{"compound": "SnTl2As2O6", "space_group": "P-3m1", "method": "HSE06", "calculated direct gap E_g^dir [eV]": 3.44}